First-principles data

α-NaS(10-10), 17.5 Å thick / PET-OMAD-S (machine-learned potential) / surface energy 0.47 J/m^2
LaTiTaO6 [P312], (11-20) surface, 5.3 Å film / MACE-MPA-0 (machine-learned potential) / surface energy 0.79 J/m^2
Ir2Pd3(001) [Immm, orthorhombic], 13.6 Å thick / DFT-PBE (remark: doubtful: it includes the strain energy of another functional's geometry) / surface energy 1.75 J/m^2
InAlAsSb [R3m], (11-20) surface, 8.7 Å film / PET-OMat-S (machine-learned potential) / surface energy 0.34 J/m^2
Fe2Mn(0001) [P-3m1, trigonal], 9.7 Å thick / DFT-PBEsol (remark: doubtful: it includes the strain energy of another functional's geometry) / surface energy 2.92 J/m^2
MgO2Zn(10-10) [R-3m, rhombohedral], 3.5 Å thick / PBE+D3(BJ) / surface energy 2.08 J/m^2
Ga2AlAs2Sb [I-4m2], (100) surface, 6.3 Å film / PET-OMAD-S (machine-learned potential) / surface energy 0.64 J/m^2
AgBr2Cu(11-20) [R3m, rhombohedral], 6.3 Å thick / PET-MAD-S 1.6 (machine-learned potential) / surface energy 0.06 J/m^2
N2TaW(11-20) [P-6m2, hexagonal], 7.3 Å thick / DFT (LDA) (remark: doubtful: it includes the strain energy of another functional's geometry) / surface energy 2.86 J/m^2
NbSi6Ta2(001) [C222, orthorhombic], 13.2 Å thick / DFT-PBEsol (remark: doubtful: it includes the strain energy of another functional's geometry) / surface energy 2.66 J/m^2
cubic K3Sb [Fm-3m], (110) surface, 17.4 Å film / MACE-MPA-0 (machine-learned potential) / surface energy 0.21 J/m^2
BrCl5Cs2Sn(100) [I4mm, tetragonal], 11.1 Å thick / DFT-PBEsol / surface energy 0.10 J/m^2